First-principles data

Crystal & System & Theory & Remark & Initial-state In 1s binding-energy shift (relative to its element's mean in the defect-free film) [eV] & Initial-state In 1s binding-energy shift (relative to the same atom without the defect) [eV] \\
\hline
a-InZnO (In:Zn = 2:1) & In atom (bonded to 4 O; to 5 O without the defect; 2.37 Å from the defect) at an O vacancy (charge +2; the missing O was bonded to 4 In and 1 Zn; nearest metals Zn at 2.3 Å, In at 2.4 Å, In at 2.4 Å, In at 2.5 Å and In at 2.8 Å) & r2SCAN & not checked against measurements; a learned potential made the glass; includes a lasting rearrangement of the glass; without the cell's charged background, about 0.2 eV higher per unit of positive charge; with the core hole its sign may differ & 0.27 & 0.16 \\